gaseous IrH2Cl2, name: dichlorodihydridoiridium; ωB97M-V//ωB97X-D3(BJ); Ir 5d character of the excess-electron orbital in the relaxed anion 72 %; Cl 3p character of the excess-electron orbital in the relaxed anion 27 %; r.m.s. radius of the attached electron's orbital in the geometry-optimised anion 1.7 Å
gaseous IrCl3(NH2), name: amidotrichloroiridium; ωB97M-V//ωB97X-D3(BJ) (remark: a ground state's spin is unsure); Ir 5d character of the excess-electron orbital in the relaxed anion 66 %; Cl 3p character of the excess-electron orbital in the relaxed anion 31 %; r.m.s. radius of the attached electron's orbital in the geometry-optimised anion 1.8 Å
gaseous Ir(Me-amd)(C2H4)2, name: (N,N'-dimethylacetamidinato)bis(ethylene)iridium; ωB97M-V//ωB97X-D3(BJ); Ir 5d character of the excess-electron orbital in the relaxed anion 63 %; N 2p character of the excess-electron orbital in the relaxed anion 13 %; Ir 6s character of the excess-electron orbital in the relaxed anion 8 %; N 2s character of the excess-electron orbital in the relaxed anion 5 %; C 2p character of the excess-electron orbital in the relaxed anion 5 %; excess-electron MO fraction outside the free atoms' occupied AO shells (optimized anion) 4 %
gaseous IrH(PF3)2, name: hydridobis(trifluorophosphine)iridium; ωB97M-V//ωB97X-D3(BJ); Ir 5d character of the excess-electron orbital in the relaxed anion 30 %; Ir 6s character of the excess-electron orbital in the relaxed anion 16 %; P 3p character of the excess-electron orbital in the relaxed anion 15 %; P 3s character of the excess-electron orbital in the relaxed anion 15 %; F 2p character of the excess-electron orbital in the relaxed anion 6 %; H 1s character of the excess-electron orbital in the relaxed anion 5 %
gaseous Ir(O2CH)3, name: tris(formato)iridium; ωB97M-V//ωB97X-D3(BJ); Ir 5d character of the excess-electron orbital in the relaxed anion 81 %; O 2p character of the excess-electron orbital in the relaxed anion 14 %; r.m.s. radius of the attached electron's orbital in the geometry-optimised anion 1.4 Å
gaseous IrCp(SMe2), name: (cyclopentadienyl)(dimethyl sulfide)iridium; ωB97M-V//ωB97X-D3(BJ); Ir 5d character of the excess-electron orbital in the relaxed anion 47 %; C 2p character of the excess-electron orbital in the relaxed anion 26 %; Ir 6s character of the excess-electron orbital in the relaxed anion 10 %; S 3p character of the excess-electron orbital in the relaxed anion 6 %; excess-electron MO fraction outside the free atoms' occupied AO shells (optimized anion) 7 %; r.m.s. radius of the attached electron's orbital in the geometry-optimised anion 2.0 Å